First-principles data

At the r²SCAN+rVV10 level, the etch step (*O)3Si(OH) + HF(g) + HF(g) → (*O)2SiF(OH) + *OH + HF(g) (HF breaking the Si-O back bond, with a second HF as the proton's relay) on SiO2(101) (α-cristobalite) with a surface hydroxyl density of 4.9 nm⁻² in the form of single silanols (simulation cell with a 1.63 nm² cross-section parallel to the surface) (remark: not checked against measurements; a better way to the gas may need less) shows a desorption energy of the product molecule of 0.62 eV. According to RPBE//r²SCAN+rVV10, the reaction AsH3(g) + Cl* → AsH2* + HCl(g) (exchange with a surface group; the two bonds swap partners) at a surface Si atom on 2×1-reconstructed silicon (001) surface passivated with chlorine (calculated in a cell of 2.36 square nanometers) (remark: not checked against measurements; includes a rearrangement after desorption) has a desorption energy of the gaseous byproduct of -0.98 eV.